DFT results

r²SCAN run on CsNaLi2Te2 [P4mm, #99] finished: hole mass (harmonic mean over directions) = 0.793 m_e
PBEsol run on Cs2KNaOI2 [Immm, #71] (remark: doubtful) finished: hole mass (harmonic mean over directions) = 2.523 m_e
r²SCAN run on Ba4SbTe2Cl [I4/mmm, #139] finished: hole mass (harmonic mean over directions) = 0.411 m_e
r2SCAN+D4 run on BaCa2SiO5 [P-42m, #111] (remark: doubtful) finished: hole mass (harmonic mean over directions) = 0.891 m_e
HSE06 run on Ba2CuO2F [R-3m] (remark: doubtful) finished: hole mass (harmonic mean over directions) = 3.568 m_e
PBEsol run on LuScAs2O8 [I-4, #82] finished: hole mass (harmonic mean over directions) = 1.600 m_e, shear modulus (Hill average) = 76.93 GPa, Young's modulus (Hill average) = 200.4 GPa, highest zone-centre vibration of the computed cell = 786.2 cm⁻¹, energy of mixing from LuAsO4 and ScAsO4 in the I41/a structure = 7.621 meV/atom, Poisson's ratio (Hill average) = 0.302
r²SCAN run on Tl2BiOF5 [I4mm, #107] (remark: doubtful) finished: hole mass (harmonic mean over directions) = 1.313 m_e
r²SCAN run on CsLiPdF6 [P312, #149] (remark: doubtful) finished: hole mass (harmonic mean over directions) = 5.934 m_e
r²SCAN run on SrLa2SnO6 [R3, #146] finished: hole mass (harmonic mean over directions) = 1.637 m_e
BLYP run on GaNbO4 [F-43m] (remark: doubtful) finished: hole mass (harmonic mean over directions) = 3.729 m_e
SOGGA run on Ba3CdO4 [Cmmm, #65] (remark: doubtful) finished: hole mass (harmonic mean over directions) = 0.845 m_e
TASK run on CuHg2GaTe4 [I-42m, #121] finished: hole mass (harmonic mean over directions) = 0.097 m_e
vdW-DF run on BaScAgS2Te [Cmcm] (remark: doubtful) finished: hole mass (harmonic mean over directions) = 0.522 m_e
rVV10 run on LuScCCl2 [P2/m, #10] (remark: doubtful: it relaxed to a cell whose proportions differ from the given one's by over 8%) finished: hole mass (harmonic mean over directions) = 0.834 m_e, shear modulus (Hill average) = 27.99 GPa, Young's modulus (Hill average) = 70.30 GPa, highest zone-centre vibration of the computed cell = 568.6 cm⁻¹, energy of mixing from Lu2CCl2 and Sc2CCl2 in the R-3m structure = 9.465 meV/atom, Poisson's ratio (Hill average) = 0.256
r²SCAN run on Mg2HgZn3Te6 [P3m1, #156] finished: hole mass (harmonic mean over directions) = 0.282 m_e
MVS run on MgSn3O4 [I4mm, #107] finished: hole mass (harmonic mean over directions) = 0.954 m_e
PBEsol+D3(BJ) run on Mg2Sn2P3As [C2] finished: hole mass (harmonic mean over directions) = 0.242 m_e, shear modulus (Hill average) = 24.08 GPa, Young's modulus (Hill average) = 64.03 GPa, Poisson's ratio (Hill average) = 0.330, longitudinal speed of sound in a polycrystal = 4.994 km/s
r2SCAN+D3(BJ)-ATM run on NaLuBi2O6 [R3] finished: hole mass (harmonic mean over directions) = 1.631 m_e
r²SCAN run on K2Pd3Te4 [Fmmm, #69] finished: hole mass (harmonic mean over directions) = 0.624 m_e
MS2 run on Ga3Al2BAs6 [P3m1, #156] finished: hole mass (harmonic mean over directions) = 0.172 m_e
PBEsol run on Ba2CuAuO4 [C2/m, #12] finished: hole mass (harmonic mean over directions) = 1.365 m_e, shear modulus (Hill average) = 25.48 GPa, Young's modulus (Hill average) = 69.17 GPa, Poisson's ratio (Hill average) = 0.357, longitudinal speed of sound in a polycrystal = 3.941 km/s
r²SCAN run on K2CdGeSe4 [I-42m, #121] finished: hole mass (harmonic mean over directions) = 0.946 m_e
LDA run on Cs3TlIn2O6 [C2/m, #12] (remark: doubtful) finished: hole mass (harmonic mean over directions) = 1.736 m_e
optB88-vdW run on CdInGaSiO6 [R3, #146] finished: hole mass (harmonic mean over directions) = 2.420 m_e, energy of mixing from CdIn2SiO6 and CdGa2SiO6 in the R3 structure = -17.97 meV/atom